Computed values

## TiSi2 (space group Fddd, #70), freestanding [100]-oriented nanowire, 0.95 nm in diameter,, axes chosen so that a < b < c, 24-atom Ti8Si16 repeat unit
DFT-r2SCAN results
remark: this method missed its lab check on elements' work functions; partly reconstructed from the ideal cut; magnetic here, unlike the bulk, perhaps spuriously
work function Φ: 4.10 eV

## otherwise H-passivated Si(001)-(2×1) surface, band of the antisymmetric deformation of SiH3 bonded to Si (2 modes per cell) at the reacting site after the step Si2H6(g) → Si2H5* + H* (at the two atoms of one dimer (bare Si and bare Si)), cell area 2.4 nm²
r2SCAN+rVV10 results
remark: the product may have lower forms
harmonic vibrational frequency (intensity-weighted average): 936 1/cm
harmonic freq. (deuterated, H → D): 672 1/cm

## the reaction C2H5* → CH3* + CH2* on Si-terminated CoSi2(111)
harmonic transition-state theory on rev-vdW-DF2 results
remark: this method missed its lab check on barriers
log₁₀ of the forward rate constant kf (s⁻¹) at 200 °C: -5.2
log₁₀ of the forward rate constant kf (s⁻¹) at 300 °C: -2.1
log₁₀ of the forward rate constant kf (s⁻¹) at 400 °C: 0.1
log10 kb (s⁻¹ per site, unit coverages) at 300 °C: -1.0

## Cu5Sn2Te7 (space group C2, #5), r2SCAN-optimized geometry with lattice parameters b < c < a
r2SCAN + Boltzmann transport with a constant relaxation time results
remark: this method missed its lab check on Hall coefficients for a constant mean free path; without dispersion, so weakly bound layers or chains may lie too far apart
295 K ordinary Hall coeff. (low field, avg. over directions, − for electrons, + for holes): 15.8 ×10⁻¹⁰ m³/C

## gaseous S(OMe)2
PBE0-D3(BJ) results
r(S-O) between the central atom and the ligand: 1.628 Å
intrinsic atomic orbital charge on the central S: 0.62 e
Bader partial charge on the S centre: 1.14 e

## amorphous In-Ga-Zn oxide (In:Ga:Zn = 2:1:1), O atom (bonded to 3 In and 1 Zn; 3.80 Å from the defect) at interstitial H (charge +1; as a hydroxyl; nearest metals Zn at 2.2 Å, Ga at 2.4 Å, Zn at 2.4 Å, In at 2.6 Å and In at 2.8 Å)
DFT-r2SCAN results
remark: such values missed their lab check; a learned potential made the glass
¹⁷O QCC (C_Q): -4.07 MHz
ηQ: 0.15

## rock-salt SnSb, relaxed using the r2SCAN functional
r2SCAN + spin-orbit coupling results
remark: without dispersion, so weakly bound layers or chains may lie too far apart
average Fermi velocity: 15.1 ×10⁵ m/s

## free-standing Hf0.5Zr0.5O2 slab (parent phase: polar orthorhombic Pca21, orientation: (101), cation layers: 8), polarization along the c axis, alternating Hf/Zr layers, per 37 Å² surface cell: 3 adsorbed H2O per side, 1 H⁺ moved from the positive to the negative side
r2SCAN+rVV10 results
remark: not checked against measurements
relative polar displacement (film center/bulk, along P_bulk): 110 %
magnitude of the in-plane cation off-centering relative to the anions at the slab center: 0.223 Å
relative cation–anion displacement at the centre of the film (positive for cations shifted towards the positive surface): 0.225 Å